Calculated properties

Calculations on Y<sub>3</sub>PdAg<sub>2</sub> [#123] (1.5 GPa) with r2SCAN+SOC yield a mean atomic volume of 22.6 Å3/atom.
Calculations on Hf2TiN2 [R3m] (on the lattice of Hf2ZrN2) with PBEsol yield an electrical resistivity at 300 K of 151.3 μΩ cm.
Calculations on WNbSiN [#25] with TM (remark: doubtful: it includes the strain energy of another functional's geometry) yield a formation enthalpy of -0.32 eV/atom.
With optB86b-vdW, we obtain for Sc2InP [C2/m] a DOS within ~0.4 eV of E<sub>F</sub> of 0.549 states/eV per atom.
With HSE06, we obtain for Na<sub>2</sub>MoBr<sub>6</sub> [#148] a net magnetization of 0.22 μ_B/atom.
Calculations on ordered Mg<sub>0.5</sub>Zn<sub>0.5</sub>Se [#156] (1.5 GPa) with HSE06 yield a theoretical VBM–CBM gap of 2.86 eV.
With PET-OMat-S (machine-learned potential), we obtain for TiSiC<sub>2</sub> [#115] (4.5 GPa) a mean atomic volume of 11.7 Å3/atom.
With r2SCAN+SOC, we obtain for SrLaAgCu [#216] (lattice fixed to that of CaLaAgCu) a theoretical VBM–CBM gap of 0.00 eV.
Calculations on TiNiCu [#107] with EAM (force field) (remark: doubtful: it relaxed to a cell whose proportions differ from the given one's by over 8%) yield a min. optical phonon freq. at Γ (imag. as negative) of 208.8 1/cm.
Calculations on SbAsN<sub>6</sub> [#146] (+1% uniaxial strain parallel to [11-20]) with r2SCAN (remark: doubtful) yield a total (electronic + ionic) dielectric constant of 13.3.
Calculations on In<sub>2</sub>Ga<sub>2</sub>Se<sub>3</sub>Te [#8] (+2% isotropic strain within the (100) plane) with optB86b-vdW yield a theoretical VBM–CBM gap of 0.24 eV.
With r2SCAN, we obtain for Ga3AlBAs5 [Imm2] a K<sub>0</sub> of 82 GPa.
With SevenNet-l3i5 (machine-learned potential), we obtain for Sn<sub>2</sub>TaNbO<sub>7</sub> [#8] a K<sub>0</sub> of 75 GPa.
With LDA, we obtain for Sn3S4Te2 [P-3m1] a mean atomic volume of 24.3 Å3/atom.
With SevenNet-l3i5 (machine-learned potential), we obtain for rhombohedral LaCuO<sub>3</sub> a min. optical phonon freq. at Γ (imag. as negative) of -43.86 1/cm.
With PBEsol, we obtain for MgTiZn [#129] a formation enthalpy of -0.10 eV/atom.
Calculations on GeAs<sub>4</sub>STe<sub>6</sub> [#164] (lattice fixed to that of GeSb<sub>4</sub>STe<sub>6</sub>) with rVV10 (remark: without LO-TO splitting) yield an ω<sub>max</sub>(Γ) of 190 1/cm.
With PET-OMat-S (machine-learned potential), we obtain for CsRbZnS [#216] an arithmetic mean of the Voigt and Reuss shear moduli of 6.21 GPa, an E<sub>VRH</sub> of 16.25 GPa, a Voigt-Reuss-Hill Poisson ratio ν<sub>VRH</sub> of 0.308, a polycrystalline longitudinal sound velocity of 2.482 km/s, a polycrystalline shear wave velocity of 1.306 km/s and a Debye temperature Θ<sub>D</sub> from the average sound velocity of 131.7 K.
With PBEsol, we obtain for Cs<sub>4</sub>Zn<sub>2</sub>SnSi [#38] a min. optical phonon freq. at Γ (imag. as negative) of 31.84 1/cm.
With r2SCAN, we obtain for ScAgSn [#186] (remark: doubtful) an electrical resistivity at 300 K of 33.5 μΩ cm.
With r2SCAN+rVV10, we obtain for dizirconium silicide [#140] a DOS within ~0.2 eV of E<sub>F</sub> of 0.440 states/eV per atom.
Calculations on LaYCo [#71] (+0.8% uniaxial strain parallel to [100]) with PET-OMat-S (machine-learned potential) yield a strain energy of 0.355 meV atom⁻¹ and a uniaxial stress σ (positive in tension) of 0.532 GPa.
With LDA, we obtain for Ti5S2Se6Te2 [P3m1] a DOS within ~0.4 eV of E<sub>F</sub> of 0.504 states/eV per atom.
Calculations on KAgZrF<sub>6</sub> [#149] (5 GPa) with HSE06 yield a theoretical minimum direct energy gap of 5.360 eV.